DFT results

## ordered In0.75Ga0.25Te0.25Se0.5S0.25 (space group Cm)
rVV10 results
calculated energy band gap: 0.2 eV

## TaCaNO2 (space group P4mm)
SCAN results
calculated minimum vertical band gap: 2.735 eV
experiment: TaCaNO2 (perovskite, Pnma): band gap = 2.4 eV

## GaHf2C (space group R3m)
DFT-r2SCAN results
unit-cell parameter a: 3.266 Å
cell parameter along the c axis: 21.12 Å
D_calc: 11.20 g/cm³
average nearest-neighbor distance ⟨dNN⟩: 2.428 Å

## W2Nb (space group Cmcm), +2.4% biaxial strain in the (100) plane, other dimensions held
DFT-r2SCAN results
calculated energy band gap: 0.0 eV

## Al2InP2Sb (space group I-4m2)
DFT-PBEsol results
average electron effective mass: 0.19 m_e

## Ga2Ag3Ca (space group Cmmm), (001)-plane biaxial strain: +1%
DFT-PBEsol results
remark: without LO-TO splitting
ω_max(Γ): 222 cm^-1

## CuAg3 (space group P-6m2)
rSCAN results
formation enthalpy: 0.1 eV atom⁻¹

## CdLiNaO2 (space group P3m1), (11-20)-plane biaxial strain: -3%
DFT (LDA) results
remark: doubtful
one-third of the trace of the high-frequency dielectric tensor: 4.559
mean long-wavelength refractive index: 2.135